Simulation summary

PtSeTe in P-3m1, uniaxially strained by -0.75% along [1-100] by rVV10 → volume per atom 23.9 Å3/atom
ilmenite nickel(II) titanate by PBEsol+U (remark: not the ground state) → computed Eg 3.25 eV
dreyerite (BVO), uniaxially strained by +4.5% along [001] by PBEsol → computed Eg 2.42 eV
In2Ge2S7 in C2/m by r2SCAN (remark: doubtful: it relaxed to a cell whose proportions differ from the given one's by over 8%) → formation enthalpy -0.37 eV atom⁻¹
CsInW2O8 in P-3m1, -3% biaxial (10-10) strain at constant perpendicular cell length by PBEsol → energy difference ΔE with respect to the unstrained lattice 7.697 meV/atom, mean in-plane stress (negative in compression) -2.186 GPa
Rb2NaRhF6 in Fm-3m, at the lattice parameters of K2NaRhF6 by PBEsol → computed direct gap Eg,dir 1.970 eV
TiRhAl2 in P-6m2 by BEEF-vdW → DOS within ~0.2 eV of EF 0.868 states/eV per atom, Fermi velocity averaged over the Fermi surface 3.154 10⁵ m/s
CsNaCaH4 in I4mm by PET-OMAD-S+D3(BJ) (machine-learned potential) → formation enthalpy -0.32 eV atom⁻¹
Ga2AsP in Cm by LDA (remark: doubtful: it includes the strain energy of another functional's geometry) → alloy formation enthalpy from the P63mc parent compounds GaAs and GaP 7.850 meV/atom
SrBaO2 in I4_1/amd by LDA → computed direct gap Eg,dir 2.264 eV
SrAgBi in P-6m2 by HSE06 → computed Eg 0.00 eV
InGaN2 in P3m1 by r2SCAN → lowest q = 0 optical phonon frequency ν_opt (minus sign if imaginary) 107.8 cm-1
SrIr2Ge2 in Fmmm by r2SCAN → DOS within ~0.4 eV of EF 0.256 states/eV per atom
SrAlPdGe2 in I-4m2 by PBEsol+DMFT → highest long-lived on-site d-electron moment in the paramagnetic (PM) phase 0.007 μ_B, maximum instantaneous local moment of a d shell 0.682 μ_B, mass enhancement m*/m 1.006
Li4OI2 in I4/mmm by HSE06 → computed Eg 5.46 eV
yttrium orthoaluminate in Pnma, -0.8% (001) biaxial strain by LAK → computed Eg 6.36 eV
ScPd2Cu in P4/mmm by PBEsol → volume per atom 14.7 Å3/atom
Ti5Cr in Cmmm by PET-OMat-S (machine-learned potential) (remark: without LO-TO splitting) → maximum zone-center phonon frequency (no LO-TO splitting) 263 cm-1
Heusler ZrPd2In by HSE06 → computed Eg 0.00 eV; vs observed: band gap 0 eV (Heusler, a metal, no gap)
ZrIrNiSi2 in I-4m2, at the lattice parameters of ZrCoNiSi2 by PBEsol (remark: without LO-TO splitting) → maximum zone-center phonon frequency (no LO-TO splitting) 644 cm-1
CaH4O2BrCl in Cm, on the lattice of SrH4O2BrCl by HSE06 → computed Eg 5.93 eV
Cu3AlS4 in I-42m, uniaxially strained by +2.25% along [001] by r2SCAN → lowest q = 0 optical phonon frequency ν_opt (minus sign if imaginary) 97.27 cm-1
stannite-type Cu2HgGeTe4 by r²SCAN+D3(BJ) (remark: doubtful: it includes the strain energy of another functional's geometry) → formation enthalpy -0.13 eV atom⁻¹
CdPbSe2 in P4/mmm by rMS-RPBEl → computed Eg 0.00 eV